{"formula": "YScO₂", "sg": "R3̄m", "case": "(112̄0) surface, 10.6-Å-thick slab", "xc": "HSE12s", "remark": "doubtful: it includes the strain energy of another functional's geometry", "surface energy [J/m²]": 1.15}
{"formula": "Ca₂Pd₃", "sg": "P4/mbm", "case": "(100) surface, 14.0-Å-thick slab", "xc": "OFR2", "remark": "doubtful: it includes the strain energy of another functional's geometry", "surface energy [J/m²]": 0.97}
{"formula": "Rh₂Pt", "sg": "P3̄m1", "case": "(0001) surface, 13.2-Å-thick slab", "xc": "HSE03+SOC", "remark": "doubtful: it includes the strain energy of another functional's geometry", "surface energy [J/m²]": 2.44}
{"formula": "MoNi2", "sg": "I4/mmm", "case": "(001) surface, 16.1 Å film", "xc": "MACE-MPA-0 (machine-learned potential)", "surface energy [J/m²]": 2.36}
{"formula": "Ti₅Mn₄Co", "sg": "P4/mmm", "case": "(110) surface, 8.3-Å-thick slab", "xc": "SevenNet-l3i5 (machine-learned potential)", "surface energy [J/m²]": 1.90}
{"formula": "AlB₂As₃", "sg": "I4̄m2", "case": "(100) surface, 5.3-Å-thick slab", "xc": "MACE-MPA-0 (machine-learned potential)", "surface energy [J/m²]": 0.66}
{"formula": "AgAuSn", "sg": "F4̄3m", "case": "(110) surface, 13.6-Å-thick slab", "xc": "PBEsol", "surface energy [J/m²]": 0.81}
{"formula": "Ir8Pd", "sg": "I4/mmm", "case": "(001) surface, 5.7 Å film", "xc": "PBEsol", "surface energy [J/m²]": 3.12}
{"formula": "AuAg4", "sg": "R-3m", "case": "(10-11) surface, 4.9 Å film", "xc": "PBEsol", "surface energy [J/m²]": 1.13}
{"formula": "TiTa₂Mo₆", "sg": "P3̄1m", "case": "(112̄0) surface, 7.7-Å-thick slab", "xc": "BEEF-vdW", "remark": "doubtful: it includes the strain energy of another functional's geometry", "surface energy [J/m²]": 2.99}
{"formula": "CaO₃", "sg": "Aea2", "case": "(100) surface, 11.3-Å-thick slab", "xc": "PBEsol", "surface energy [J/m²]": 0.56}
{"formula": "Sc4AsS3", "sg": "I4/mmm", "case": "(100) surface, 5.2 Å film", "xc": "r2SCAN", "surface energy [J/m²]": 0.60}
{"formula": "zinc-blende InP", "sg": "F-43m", "case": "(110) surface, 18.7 Å film", "measured": "surface energy = 0.86 J/m² (single crystal, (110) face, indentation bend fracture)", "xc": "PET-OMat-S+D3(BJ) (machine-learned potential)", "surface energy [J/m²]": 0.81}
{"formula": "Pb₅SSe₂Te₂", "sg": "I4mm", "case": "(100) surface, 9.3-Å-thick slab", "xc": "HISS", "remark": "doubtful: it includes the strain energy of another functional's geometry", "surface energy [J/m²]": 0.19}
{"formula": "Pd₂Au₃Sn₂", "sg": "C2/m", "case": "(001) surface, 7.7-Å-thick slab", "xc": "HSE06", "remark": "doubtful: it includes the strain energy of another functional's geometry", "surface energy [J/m²]": 1.00}
{"formula": "Cs₂BiF₆", "sg": "Fm3̄m", "case": "(111) surface, 5.4-Å-thick slab", "xc": "r2SCAN+SOC", "remark": "doubtful: it includes the strain energy of another functional's geometry", "surface energy [J/m²]": 0.08}